Calculated properties

| crystal | case | method | remark | Gibbs energy of reaction at 25 °C [kJ/mol] |
|---|---|---|---|---|
| aqueous reaction Si(CH3)2(OSiH3)(C(CH3)3) + HF → SiF(CH3)2(C(CH3)3) + SiH3(OH) | un-ionized molecules at 1 M in pure water, without explicit solvation | DLPNO-CCSD(T)/CBS//B3LYP-D4 plus ωB97M-V/SMD solvation | checked against only a few measurements; the continuum hydrates HF too weakly | -34.8 |
| reaction HF + Si(SiH<sub>3</sub>)<sub>3</sub>(NHSiH<sub>3</sub>) → SiF(SiH<sub>3</sub>)<sub>3</sub> + SiH<sub>3</sub>(NH<sub>2</sub>) in aqueous solution | un-ionized molecules at 1 M in pure water, without explicit solvation | DLPNO-CCSD(T)/CBS//B3LYP-D4 plus ωB97M-V/SMD solvation | checked against only a few measurements; the continuum hydrates HF too weakly | -54.3 |
| the aqueous reaction H14F2Si10 (SMILES F[Si]1(F)[SiH]2[SiH2][SiH]3[SiH2][SiH]([SiH2]2)[SiH2][SiH]1[SiH2]3) + HOCl → HCl + H14F2OSi10 (SMILES F[Si]1(F)O[SiH]2[SiH2][SiH]3[SiH2][SiH]([SiH2]2)[SiH2][SiH]1[SiH2]3) | undissociated molecules at 1 mol/L in pure water, no explicit solvent | PBE0-D3(BJ)/SMD//B3LYP-D4 | checked against only a few measurements | -410.0 |
| reaction H<sub>2</sub>O<sub>2</sub> + Zr(OH)<sub>3</sub>(OZrF<sub>2</sub>(OH)) → ZrF<sub>2</sub>(OH)(OOH) + Zr(OH)<sub>4</sub> in aqueous solution | un-ionized molecules at 1 M in pure water, without explicit solvation | ωB97M-V/C-PCM//B3LYP-D4 | checked against only a few measurements | -8.3 |